First-principles data

formula; symmetry; system; functional; remark; result
AlTi₂N; P6₃/mmc, No. 194; chlorine trapped by the aluminum vacancy, Cl coordinated by 3 Ti; r2SCAN+rVV10 on rescaled r2SCAN geometries; not checked against measurements; "binding energy of interstitial Cl to the vacancy (positive if they attract, without zero-point energy) 3.79 eV; binding energy of interstitial Cl to the vacancy (positive if they attract, with zero-point energy from r2SCAN) 3.81 eV"
reaction Rh(C2H4)2(acac)* + O* → Rh(CH3C(O)CHC(CH2)O)(C2H4)2* + OH* on Rh(111) precovered with 7.6 O per nm²; -; 1.57 nm² cell, acac: acetylacetonate; rev-vdW-DF2; "this method missed its lab check on clean surfaces' barriers; the layer has a lower arrangement that the search missed; the layer rearranges into a higher form than its reference, and a lower one may exist; the search may have missed a lower arrangement of the layer; it binds differently on the clean surface; the clean surface's cell may differ in width"; energy of the transition state less that on the clean surface, both relative to the gas 1.94 eV
gas-phase dissociation YCl3(NHMe2) → YCl3 + HNMe2; -; -; CCSD(T)//ωB97X-D3(BJ); not checked against measurements; bond dissociation energy at 0 K 1.76 eV
amorphous phase of In-Ga-Zn-O with 2:1:3 cation stoichiometry; -; O atom (neighbours In at 2.05 Å (which has 5 O), Zn at 2.16 Å (5 O), In at 2.28 Å (6 O), In at 2.29 Å (6 O)), quenched, defect-free, sample ID 6, 1 eV broadening applied, energy calibrant: measured ZnO peak; LAK with a full core hole on r2SCAN geometries; "not checked against measurements; a learned potential made the glass"; "peak cross-section of the O K-edge absorption (1st of 2 peaks) 0.94 Mb; peak cross-section of the O K-edge absorption (2nd of 2 peaks) 0.79 Mb"
rutile SnO₂; P4₂/mnm, No. 136; Cd_Sn defect, charge -1, spin 1/2, about C2h symmetry, nucleus: Sn with 6 O at 1.98 to 2.08 Å, 3.89 Å from the atom with the most spin, mean of 2 alike; HSE06; the isotropic part lacks core polarization; "principal ¹¹⁹Sn hyperfine value (smallest in size) 32.2 MHz; principal ¹¹⁹Sn hyperfine value (middle in size) 32.9 MHz; principal ¹¹⁹Sn hyperfine value (largest in size) 33.4 MHz"
amorphous Al₂O₃ film with TiN(001) top and bottom electrodes; -; "interstitial H (3.6 Å into the electrode from the electrode's outer plane; nearest its centre are H at 0.0 Å, N at 1.0 Å and Ti at 1.9 Å) in a stack"; PBEsol on r2SCAN geometries; "atoms' shifts narrowly missed their lab check; one small model of the interface; the stack has a lower, rebuilt form"; "initial-state Ti 2p binding-energy shift caused by the defect (one atom 2.8 Å from the defect's centre) 0.02 eV; initial-state Ti 2p binding-energy shift caused by the defect (mean over 2 atoms 2.9 Å from the defect's centre) 0.01 eV; initial-state N 1s binding-energy shift caused by the defect (one atom 3.1 Å from the defect's centre) 0.03 eV; initial-state N 1s binding-energy shift caused by the defect (mean over 4 atoms 3.2 Å from the defect's centre) 0.05 eV"
[Zr(C₆H₅O₃)(OH)(H₂O)₄]²⁺(aq); -; "pentagonal bipyramidal, singlet, ligand bound by 1 carbonyl O and 1 phenolic O; ligand, in any protonation state: maltolate"; ωB97M-V/SMD//B3LYP-D4 with no outer waters; -; "Wiberg bond order from Zr to the ligand's phenolic O 0.62; Wiberg bond order from Zr to the ligand's carbonyl O 0.49; Wiberg bond order from Zr to hydroxide 1.07; lowest Wiberg bond order from Zr to water 0.32; highest Wiberg bond order from Zr to water 0.37"
hydroxylated α-cristobalite SiO₂(101) (single silanols, 4.9 OH/nm²); -; "band of the O-H stretch of weakly hydrogen-bonded OH bonded to Si (the higher in wavenumber of 2 such; one mode per cell) at the reacting site before the step O-Hf(C5H5)2Cl* + H2O → O-Hf(C5H5)2(OH)* + HCl (earlier: HfCp2Cl2 binds at O-H and loses Cl as HCl), computational cell 1.6 nm² in area"; rev-vdW-DF2; such values missed their lab check in r2SCAN+rVV10; harmonic wavenumber 3579 cm-1